Computed values

At the DFT-HSE06 level, K2SnBr6 (P21/c) shows a computed band gap of 2.56 eV.
According to DFT-r2SCAN, tetragonal K2AgZnF6 (P4/mmm) (remark: the magnetic order is undecided) has a largest atomic moment of 0.21 μB, a magnetisation of 0.00 T, a size of the spin polarisation at Fermi level of 0.0 % and a lead of parallel spins over the best other order of -3 meV per magnetic atom.
According to DFT-HSE06, triclinic Rb6La2I7Br5 (P1) has a computed band gap of 4.46 eV.
According to DFT-r2SCAN, Mg3Fe9Cr4O24 (P1) has an energy of formation of -2.00 eV/atom.
At the DFT-PBE level, tetragonal VIr7 (P4/mmm) shows an energy of formation of -0.21 eV/atom.
According to DFT-r2SCAN, the (101) surface plane of tetragonal Ti7Mo2Al3 (I4/mmm) has a surface energy of 2.25 J/m2.
According to DFT-r2SCAN, triclinic LiMnAlH7 (P1) (no spin) has a computed band gap of 1.84 eV.
According to r2SCAN+U, orthorhombic LiNiMnO4 (Imma) (element: Li) has a mean binding energy of Li in the voids of 3.37 eV per atom, a mean voltage on filling with Li of 3.37 V, a swelling on filling with Li of 2.8 %, a Li atoms taken up per formula unit of 1 and an energy above rivals once filled with Li of 37 meV per atom.
According to DFT-HSE06, trigonal RbS (P3121) has a computed least direct gap of 3.11 eV.
According to DFT-PBE, inverse Heusler Fe2RhSi has an energy of formation of -0.38 eV/atom.
According to r2SCAN+U, triclinic Cs3V7O16 (P1) has a density of 4.11 g/cm³ and an energy above competing phases of 60 meV/atom.
At the DD-r2SCANH level, orthorhombic LiBe(SO4)F (C2221) shows a computed band gap of 11.82 eV.
At the DFT-r2SCAN level, hexagonal CsAsTeO6 (P6322) shows a volume of 16.7 Å³/atom.
At the DFT-r2SCAN level, trigonal Nb2Re (P-3m1) (no spin) shows a bulk modulus of 243 GPa.
At the DFT-r2SCAN level, tetragonal LiAcGeO4 (I-4) shows a density of 6.31 g/cm³ and a cohesive energy of 5.59 eV/atom.
According to r2SCAN+rVV10, tetragonal YBiO2Cl2 (P4mm) has an energy of formation of -2.51 eV/atom.